First-principles data

With PBEsol+DMFT, we obtain for trigonal Sn<sub>2</sub>NbS<sub>2</sub>Se<sub>4</sub> (No. 156) a largest paramagnetic-state d-shell local moment at long times of 0.347 Bohr magnetons, a largest instantaneous d-electron local moment of 1.705 Bohr magnetons and a m*/m<sub>band</sub> of 1.167.
With PBEsol+DMFT, we obtain for Mo2Al3 (I4/mmm) a largest paramagnetic-state d-shell local moment at long times of 0.096 Bohr magnetons, a largest instantaneous d-electron local moment of 1.740 Bohr magnetons and a m*/m<sub>band</sub> of 1.105.
With PBEsol+DMFT, we obtain for monoclinic PtMo<sub>2</sub>VTe<sub>8</sub> (No. 10) a largest paramagnetic-state d-shell local moment at long times of 1.965 Bohr magnetons, a largest instantaneous d-electron local moment of 2.515 Bohr magnetons and a m*/m<sub>band</sub> of 2.901.
Calculations on monoclinic V<sub>2</sub>TaS<sub>3</sub>Se<sub>3</sub> (No. 8) with PBEsol+DMFT yield a largest paramagnetic-state d-shell local moment at long times of 0.692 Bohr magnetons, a largest instantaneous d-electron local moment of 1.897 Bohr magnetons and a m*/m<sub>band</sub> of 1.593.
Calculations on Hg3Ni4Si (P4/mmm) (at 9 GPa) with PBEsol+DMFT yield a largest paramagnetic-state d-shell local moment at long times of 0.091 Bohr magnetons, a largest instantaneous d-electron local moment of 0.930 Bohr magnetons and a m*/m<sub>band</sub> of 1.346.
With PBEsol+DMFT, we obtain for T′-lanthanum cuprate (+1.6% biaxial strain in the (100) plane) a largest paramagnetic-state d-shell local moment at long times of 0.146 Bohr magnetons, a largest instantaneous d-electron local moment of 0.723 Bohr magnetons and a m*/m<sub>band</sub> of 1.426.
Calculations on tetragonal Pd<sub>9</sub>Re<sub>2</sub>Zr (No. 123) with PBEsol+DMFT yield a largest paramagnetic-state d-shell local moment at long times of 0.048 Bohr magnetons, a largest instantaneous d-electron local moment of 0.795 Bohr magnetons and a m*/m<sub>band</sub> of 1.020.
Calculations on Mn2NiPdAl4 (Pmmm) (+4.5% biaxial strain in the (001) plane, other dimensions held) with PBEsol+DMFT yield a largest paramagnetic-state d-shell local moment at long times of 2.635 Bohr magnetons and a largest instantaneous d-electron local moment of 3.020 Bohr magnetons.
With PBEsol+DMFT, we obtain for tetragonal CuPdNi<sub>2</sub>Mn<sub>2</sub> (No. 139) (I4/mmm order with 56% unlike pairs) a largest paramagnetic-state d-shell local moment at long times of 3.764 Bohr magnetons and a largest instantaneous d-electron local moment of 3.877 Bohr magnetons.
Calculations on cubic FeCo<sub>2</sub>Si (No. 225) (+5.4% shear strain between [001] and [110]) with PBEsol+DMFT yield a largest paramagnetic-state d-shell local moment at long times of 2.469 Bohr magnetons and a largest instantaneous d-electron local moment of 2.687 Bohr magnetons.
With PBEsol+DMFT, we obtain for rhombohedral Pd<sub>3</sub>Co<sub>2</sub>Fe<sub>2</sub> (No. 160) (+2.4% biaxial strain in the (0001) plane, other dimensions held) a largest paramagnetic-state d-shell local moment at long times of 2.683 Bohr magnetons and a largest instantaneous d-electron local moment of 2.878 Bohr magnetons.
Calculations on MnFe3PdNi3 (Imm2) with PBEsol+DMFT yield a largest paramagnetic-state d-shell local moment at long times of 3.266 Bohr magnetons and a largest instantaneous d-electron local moment of 3.496 Bohr magnetons.
Calculations on VReS₄ (Cm, monoclinic) (under 4 GPa) with PBEsol+DMFT yield a largest paramagnetic-state d-shell local moment at long times of 0.097 Bohr magnetons, a largest instantaneous d-electron local moment of 1.749 Bohr magnetons and a m*/m<sub>band</sub> of 1.059.
Calculations on tetragonal Ru<sub>2</sub>LaAsP (No. 107) with PBEsol+DMFT yield a largest paramagnetic-state d-shell local moment at long times of 0.040 Bohr magnetons, a largest instantaneous d-electron local moment of 1.453 Bohr magnetons and a m*/m<sub>band</sub> of 1.067.
Calculations on Cs2MnF5 (P4/mmm) (+1.5% biaxial strain in the (001) plane, other dimensions held) with PBEsol+DMFT (remark: not the ground state) yield a largest paramagnetic-state d-shell local moment at long times of 3.919 Bohr magnetons and a largest instantaneous d-electron local moment of 3.970 Bohr magnetons.
With PBEsol+DMFT, we obtain for tetragonal RuMnGdGe<sub>2</sub> (No. 119) (+3% biaxial strain in the (001) plane, other dimensions held) a largest paramagnetic-state d-shell local moment at long times of 2.841 Bohr magnetons and a largest instantaneous d-electron local moment of 3.166 Bohr magnetons.